At the r2SCAN+rVV10 level, substitutional magnesium on the cadmium site (Mg_Cd) in cadmoselite (CdSe) shows a Bader charge on Mg for defect charge state q = 0 of 1.65 e.
At the DD-PBE0 on HSE06 geometries level, the complex formed by antisite zinc on the gallium sublattice and substitutional aluminum on the gallium site (Zn_Ga–Al_Ga) in InGaZnO4 in P2/m (Ga and Zn ordered in rows, charge 0, spin 1/2, about Cs symmetry, nucleus: In with 6 O at 2.15 to 2.23 Å, 4.42 Å from the atom with the most spin, mean of 2 alike) (remark: the sign means little, as η is near 1) shows a quadrupolar coupling constant C_Q of ¹¹⁵In of 153 MHz.
According to transition-state theory on r2SCAN+rVV10, the reaction N-[C2H6ClSi]* + Hf(NMe2)4 → N-Hf(NMe2)3* + [C2H6ClSi]NMe2 (Hf(NMe2)4 = tetrakis(dimethylamido)hafnium) at a full inhibitor layer of dichlorodimethylsilane (bound by SiMe2Cl2 + H* → SiC2H6Cl* + HCl; 2.6 per nm²), less one molecule per cell, on non-crystalline Si3N4 with 4.3 surface NH2 and 4.3 surface NH per square nanometer (1.16 nm² supercell, gas pressure 10 Pa) (remark: not checked against measurements; a higher saddle may lie on the way; an unconfirmed saddle; its edge-sharing tetrahedra may be unusually reactive; one patch of a glass that a learned potential made; the slab has a lower form; with estimated vibrations) has a log10 of the net turnover frequency in s⁻¹ at 150 °C, neglecting competing reactions of -31.3, a log10 of the net turnover frequency in s⁻¹ at 250 °C, neglecting competing reactions of -26.5 and a log10 of the net turnover frequency in s⁻¹ at 350 °C, neglecting competing reactions of -23.2.
At the optB88-vdW//rev-vdW-DF2 level, an adlayer of Me-amd on Al-terminated RuAl(100) (1.07 nm² cell, Me-amd: N,N'-dimethylacetamidinate) (remark: not checked against measurements; a forced packing, past saturation) shows an adlayer formation energy per adsorbate at 4.7 nm⁻², from CH4(g), NH3(g) and H2(g) of 3.14 eV and an adlayer formation energy per adsorbate at 5.6 nm⁻², from CH4(g), NH3(g) and H2(g) of 4.43 eV.
According to rev-vdW-DF2, C2H6* dissociation to 2 CH3* on the Al termination of Al3Ti(110) (remark: not checked against measurements) has a ΔE_rxn (species adsorbed separately) of 0.53 eV.
At the HSE06 on r2SCAN geometries level, 1/3[-12-10](10-10) slip in InAs in P63mc (slip between atomic layers separated by 2.49 Å) (remark: not checked against measurements; the cell has little or no gap) shows an unstable stacking fault energy γ_usf with in-plane relaxation also allowed of 798 mJ/m².
At the ωB97M-V//ωB97X-D3(BJ) level, gaseous Ga(allyl)Me⁺ (cation of: (allyl)(methyl)gallium) shows a lowest-energy spin multiplicity of 1.
According to PBEsol, wurtzite AlN with Mg on 4.17% of the cation sites and Ge on 4.17% of the cation sites (stress-free, one quasi-random Al44Mg2Ge2N48 cell) (remark: not checked against measurements) has a lattice constant a of 3.123 Å and a c of 5.001 Å.
According to r2SCAN on HSE06 geometries, Zn on Si's site in Si2N2O in Cmc21 (charge -1, spin 1/2, about C1 symmetry, nucleus: N with 2 Si at 1.65 to 1.67 Å and 1 Zn at 1.93 Å, 3.02 Å from the atom with the most spin) (remark: in a test radical the isotropic part was over 25% off the all-electron value) has an isotropic part of the nitrogen-14 hyperfine tensor of 16.6 MHz and a ¹⁴N anisotropic hyperfine constant b (A∥ = a + 2b) of 4.08 MHz.
According to r2SCAN + Boltzmann transport with a constant relaxation time, Ca in Im-3m (r2SCAN structure) (remark: this method missed its lab check on Hall coefficients for a constant mean free path; the lattice has imaginary phonons at 295 K in one or more functionals) has a normal Hall coefficient at 295 K (low field, negative for n-type conduction) of -0.649 ×10⁻¹⁰ m³/C.
According to PBEsol, Pca2₁ Hf0.5Zr0.5O2 with Y on 12.5% and W on 6.25% of the cation sites (zero stress, single Hf13Zr13Y4W2O64 SQS, single domain, axis 1 ∥ long axis, axis 3 ∥ P (fluorite reference)) (remark: not checked against measurements) has a d33 of -2.8 pm/V, a d31 of -4.5 pm/V, a d32 of -2.3 pm/V, a d15 of -4.0 pm/V, a d24 of 8.6 pm/V and a thin-film piezoelectric coefficient d33,f along c, substrate-clamped of -4.88 pm/V.
According to HSE06 on r2SCAN geometries, an H atom (neighbours Ga at 1.59 Å (which has 3 O), Ga at 1.98 Å (3 O); nearest O at 2.44 and 2.67 Å) at an O vacancy holding one H (charge 0; as H on metal; the missing O was bonded to 3 Ga and 1 Zn; nearest metals Ga at 1.6 Å, Ga at 1.9 Å, Ga at 2.3 Å, Zn at 2.7 Å and Ga at 3.4 Å) in amorphous oxide of Ga and Zn in the atomic ratio 5:1 (remark: a learned potential made the glass; this form is never the stable one in HSE06) has a s-projected atomic spin population (PAW sphere) of 0.017 electrons.
According to r2SCAN+rVV10, an isolated slab with 8 metal-atom layers built from bulk P21/c Hf0.5Zr0.5O2 in the (111) orientation (alternating Hf/Zr planes, optimized in-plane lattice constants, areas from the as-cut cell, no adsorbates) (remark: not checked against measurements) has an out-of-plane distance between metal-ion layers 1 and 2, numbered from the termination with the higher vacuum level of 2.837 Å, an out-of-plane distance between metal-ion layers 2 and 3, numbered from the termination with the higher vacuum level of 2.850 Å, an out-of-plane distance between metal-ion layers 3 and 4, numbered from the termination with the higher vacuum level of 2.848 Å, an out-of-plane distance between metal-ion layers 4 and 5, numbered from the termination with the higher vacuum level of 2.847 Å, an out-of-plane distance between metal-ion layers 5 and 6, numbered from the termination with the higher vacuum level of 2.849 Å and an out-of-plane distance between metal-ion layers 6 and 7, numbered from the termination with the higher vacuum level of 2.850 Å.
According to optB88-vdW//r2SCAN+rVV10, the reaction RuCp2 → Ru(C5H5)* + C5H5* (RuCp2 = bis(cyclopentadienyl)ruthenium) on bare W(110) surface (1.13 nm² supercell) (remark: r2SCAN+rVV10 missed its lab check on barriers; a higher saddle may lie on the way; crowded by its periodic images) has a TS energy relative to separated reactants of -3.02 eV and a maximum barrier from a local minimum on the reaction path of 0.46 eV.
According to harmonic transition-state theory on r2SCAN+rVV10//rev-vdW-DF2, the reaction Al(N(CH3)2)3F* → Al(N(CH3)2)2F* + N(CH3)2* on Al/Rh-terminated RhAl(110) (remark: the same calculation in rev-vdW-DF2 missed its lab check on barriers; DFT didn't follow the whole path) has a log10 k_f(200 °C) in s⁻¹ of 7.1, a log10 k_f(300 °C) in s⁻¹ of 8.0, a log10 k_f(400 °C) in s⁻¹ of 8.7 and a log₁₀(k_−1/s⁻¹), reverse step, per site with θ = 1 for each reacting adsorbate, T = 300 °C of 3.8.
At the HSE06 level, Zn on Si's site in alpha-quartz SiO2 in P3221 (net spin 1 μB at charge -1 and 0 μB at charge -2) shows a mass-weighted structural difference ΔQ = (Σ m_i ΔR_i²)^½ between charge states -1 and -2 of 2.45 amu^½ Å and a largest atomic displacement between the -1 and -2 charge states of 0.23 Å.
According to ωB97M-V/SMD//B3LYP-D4 with 12 explicit outer waters, [Bi(H2O)8]3+ + C2H8N2 = [Bi(C2H8N2)(H2O)5]3+ + 3 H2O (aqueous) (ligand, in any protonation state: ethylenediamine) (remark: this method missed its lab check; the method's mean absolute error on like measurements is 1.8 log units; a structure keeps a stray imaginary mode) has a log₁₀ K_bind (25 °C) of 10.5 and a standard Gibbs energy of reaction (Δ_rG°) at 25 °C of -59.7 kJ/mol.
According to r2SCAN+rVV10, B4-type AlN with 16.7% of its cation sites occupied by Sc, columnar dopant ordering along the c axis (fully relaxed Al40Sc8N48 supercell, single-domain) has a clamped-ion piezoelectric coefficient e33 of -0.46 C/m2, an e33^int of 2.46 C/m2 and a clamped-ion component C33 of the elastic tensor of 417 GPa.
At the PBE0-D3(BJ) level, gaseous GaH3(CO) shows a Ga-H bond length (central atom to ligand) of 1.557 Å, a Ga-C bond length (central atom to ligand) of 2.214 Å, an intrinsic atomic orbital charge on the central Ga of 0.22 e and a q(Ga) of the central atom from Bader analysis of 1.16 e.
At the r2SCAN+rVV10 level, pseudomorphic Ir on bare TiN(100) shows an ε_∥ vs. own fcc (100) (+ tensile, − compressive) of 10.2 % and a biaxial misfit strain relative to bcc (100) at equal atomic volume (tensile positive) of -1.8 %.
According to ωB97M-V/SMD//B3LYP-D4, the third transition state in the aqueous cleavage of the Si-Ge bond of Si(OSiH3)2(GeH3)-GeH3 (a cluster model of SiGe under its native oxide) by HF (3 further explicit waters, etchant at 1 mol/L, associative path; at this point: H transfer) has an IAO charge on the central Si atom of 1.60 e and a q_IAO(leaving Ge) of -0.22 e.
At the HSE06 on r2SCAN+rVV10 geometries level, monoclinic Hf0.5Zr0.5O2, space group P21/c, doped with aluminum (12.5% of cation sites) and containing 3.12% compensating oxygen vacancies (unstressed, disorder represented by a single Hf14Zr14Al4O62 quasirandom cell) (remark: not checked against measurements; the polar phase is strongly distorted; a more distorted form of the stress-free polar phase is lower) shows an offset of the highest occupied level from that of the polar Pca2_1 phase, aligned at the anions of 0.08 eV and a conduction-band offset relative to the polar Pca21 phase (anion-aligned) of 0.48 eV.
At the optB88-vdW//rev-vdW-DF2 level, CO-covered Al-terminated γ-TiAl(110) (surface cell area 1.37 nm²) (remark: not checked against measurements) shows an average chemisorption or physisorption energy per adsorbate at 0.7 per nm², negative if bound of -1.58 eV, an average chemisorption or physisorption energy per adsorbate at 2.9 per nm², negative if bound of -1.68 eV, an average chemisorption or physisorption energy per adsorbate at 4.4 per nm², negative if bound of -1.43 eV, an average chemisorption or physisorption energy per adsorbate at 5.8 per nm², negative if bound of -1.34 eV, an average chemisorption or physisorption energy per adsorbate at 7.3 per nm², negative if bound of -1.24 eV and an average chemisorption or physisorption energy per adsorbate at 8.8 per nm², negative if bound of -1.17 eV.
According to r2SCAN+rVV10//rev-vdW-DF2, the reaction Ru(dmpd)2* → Ru(dmpd)* + dmpd* on Ru(10-11) (dmpd: 2,4-dimethylpentadienyl) (remark: this method puts whole depositions too far uphill) has a ΔE_rxn (species adsorbed separately) of -4.84 eV.
At the r2SCAN level, a Ga dangling bond (backed by three N) near the interface of Al2O3 on Al0.25Ga0.75N(0001) (0.9 Å into the Al0.25Ga0.75N from interface 1, the Ga face, (0001), of Al0.25Ga0.75N against Al2O3, total charge 0, reaction: Ga• + HF → Ga-F + H) (remark: one path at one site in one model; the released atom ends up bonded, not free; the reactants have a lower arrangement; not checked against measurements) shows an E_a,fwd of 0.76 eV and a reaction energy of 0.14 eV.
At the G₀W₀@r2SCAN + r2SCAN relaxation energies level, substitutional bromine (Br_Ge) in α-Ge (remark: an unsure finite-size correction; spin-orbit coupling matters here, and is left out; not converged with the cell's size; not checked against measurements) shows a (+1/0) donor level above the valence band of 0.50 eV.
At the DD-PBE0 on HSE06 geometries level, the complex formed by interstitial oxygen and a vacancy (O_i–V_Si) in diamond cubic Si in Fd-3m (charge +1, spin 1/2, about C2v symmetry, nucleus: Si with 4 Si at 2.36 Å, 5.74 Å from the atom with the most spin, mean of 4 alike) shows a net spin within the atom's Voronoi cell of 0.012 electrons.
At the r2SCAN+rVV10 level, sphalerite-structure AlN:(Zn,Mo) with 6.25 at.% Zn and 2.08 at.% Mo relative to all cations (unstressed, disorder represented by a single Al44Zn3MoN48 quasirandom cell) shows an effective coordination number of nitrogen of 3.9 and a mean bond distance of N to its bonded neighbours of 1.895 Å.
At the r2SCAN level, Cu in Fm-3m (remark: not checked against measurements) shows an E_FP(Cu) for a non-interacting vacancy and interstitial of 4.50 eV.
At the RPBE on rescaled rev-vdW-DF2 geometries level, the Si-terminated tetragonal MoSi2(112) surface with one Si atom at 4.4 Å depth replaced by O (O does not stay on-site when relaxed) (remark: the same calculation in rev-vdW-DF2 missed its lab check on pure metals) shows a ΔE for host + H2O(g) → host with O replacing one Si + H2(g) + Si(s) of 3.87 eV.
At the r2SCAN level, a Ga atom (bonded to 4 O; 3.84 Å from the defect) at an O vacancy (charge 0; the missing O was bonded to 3 Ga; nearest metals Ga at 1.5 Å, Ga at 1.7 Å, Ga at 2.0 Å, Ga at 2.8 Å and Ga at 3.1 Å) in amorphous Ga2O3 (remark: not checked against measurements; a learned potential made the glass; with the core hole its sign may differ) shows a Ga 1s binding energy shift in the initial-state approximation, relative to the Ga mean in the pristine film of 0.05 eV and an initial-state Ga 1s core-level shift (CLS) from the same atom's binding energy in the pristine structure of -0.07 eV.
At the optB88-vdW//r2SCAN+rVV10 level, bis(ethylcyclopentadienyl)ruthenium adsorbed on a full inhibitor layer of acetylacetone (enol) (bound by Hacac → C5H7O2* + ½ H2; 2.7 per nm²), less one molecule per cell, on bare Co(0001) surface (1.47 nm² supercell) (remark: not checked against measurements) shows an energy change on adsorption of the intact molecule (negative if bound) of -1.15 eV.